Calculated properties

MoSiC$_{2}$ [No. 160] | GGA-PBEsol | DOS within ~0.4 eV of E$_{F}$: 0.425 states/eV per atom
Hf$_{2}$ZrNi$_{4}$Si$_{4}$ [No. 71], +1% axial strain in the [001] direction | GGA-PBEsol | DOS within ~0.4 eV of E$_{F}$: 0.385 states/eV per atom | strain-induced change in total energy: 1.459 meV atom⁻¹ | uniaxial stress (+ tensile, − compressive): 3.147 GPa
MnNi$_{2}$Mg$_{3}$ [No. 123] | HSE (remark: not the ground state; doubtful: it relaxed to a cell whose proportions differ from the given one's by over 8%) | DOS within ~0.4 eV of E$_{F}$: 0.311 states/eV per atom | spin polarization P close to the Fermi level: 10.85 % | largest local spin magnetic moment μ$_{spin}$: 4.584 μ_B
UNi$_{2}$B$_{2}$C [No. 139], +0.75% axial strain in the [110] direction | r²SCAN | DOS within ~0.4 eV of E$_{F}$: 0.742 states/eV per atom | spin polarization P close to the Fermi level: 3.26 % | largest local spin magnetic moment μ$_{spin}$: 1.771 μ_B